Computed values

| crystal | symmetry | theory | absorption cross section per particle volume (C_abs/V) for a small sphere immersed in water, 400 to 700 nm [μm²/μm³] | absorption cross section per particle volume (C_abs/V) for a small sphere immersed in water, 700 to 1350 nm [μm²/μm³] |
|---|---|---|---|---|
| C14 W₂Co₃Si | - | r2SCAN | 10 | 3.8 |
| YbAuAl | Pnma, no. 62 | r2SCAN | 20 | 5.2 |
| PtCrO₄ | I4₁md, no. 109 | r2SCAN | 6.8 | 6.0 |
| Cu₂F₃ | Imm2, no. 44 | r2SCAN+U | 6.7 | 14 |
| Sr₂AgGe₃ | Fmmm, no. 69 | r2SCAN | 12 | 5.6 |
| BaMg₈Al₄ | I4/mmm, no. 139 | r2SCAN | 9.3 | 2.5 |
| LaAgAl₆ | P4/mmm, no. 123 | r2SCAN | 9.9 | 4.7 |
| Zn₅Ga₆Al | C2/m, no. 12 | r2SCAN | 4.0 | 2.3 |
| SrPd₃Te | I4mm, no. 107 | r2SCAN | 21 | 7.4 |
| Ag₈Zn₂Al | C2/m, no. 12 | r2SCAN | 25 | 0.88 |
| MnPt₅Sn | P4/mmm, no. 123 | r2SCAN | 12 | 4.0 |
| Ca2PdAu6 | P-3m1 | r2SCAN | 22 | 5.6 |